Computed values

Task: estimate the rev-vdW-DF2 result for the reaction SiF2* → SiF* + F* on Si-terminated tetragonal MoSi2(112) (remark: this method missed its lab check; the surface itself rearranges).
Answer: ETS − EIS, with the adsorbed reactant as initial state 0.62 eV and Ea,app (from the gas-phase reactant) -1.16 eV